DFT results

With HSE06, we obtain for CrPb2 (space group I4/mmm) (remark: not the ground state; doubtful: it relaxed to a cell whose proportions differ from the given one's by over 8%) a near-Fermi-level density of states (DOS, window half-width ≈ 0.2 eV) of 0.611 states/eV per atom, a spin polarization near the Fermi level of 7.31 % and a maximum local spin moment of 4.402 μ_B.
With HSE06, we obtain for Cu2Ga2STe3 (space group C2) (+2% biaxial strain in the (001) plane) a lattice constant a of 13.21 angstrom, a b lattice parameter of 6.028 angstrom, a unit cell dimension c of 5.785 angstrom, a volumetric mass density of 5.482 g/cm³, an average distance from each atom to its closest neighbor of 2.455 angstrom and a shortest Ga nearest-neighbour distance of 2.368 angstrom.
With PBEsol+DMFT, we obtain for TiIrRuGe (space group I-4m2) a calculated E_gap of 0.00 eV.
Calculations on CsTlSnF6 (space group P312) with rSCAN (remark: doubtful: it includes the strain energy of another functional's geometry) yield a formation energy from the elements of -2.70 eV per atom.
Calculations on Cs3RbPd2Se4 (space group C2) with PBEsol yield a harmonic average of the effective mass of holes over crystal directions of 1.096 m₀, a G_VRH of 11.73 GPa, an E_Hill of 31.00 GPa, a highest Γ-point phonon frequency of the simulation cell of 233.3 cm-1, a Poisson's ratio (Voigt–Reuss–Hill average) of 0.322 and a polycrystalline longitudinal sound velocity of 2.847 km s⁻¹.
With LDA, we obtain for In2Ga2S3Se (space group Cm) (remark: doubtful: it includes the strain energy of another functional's geometry) a formation energy from the elements of -0.61 eV per atom.
Calculations on Mg2GeZnO4 (space group Pmm2) with r2SCAN (remark: without LO-TO splitting) yield a top zone-centre optical mode of 633 cm-1.
Calculations on B5N4P (space group Imm2) with PET-OMat-S (machine-learned potential) yield a formation energy from the elements of -0.78 eV per atom.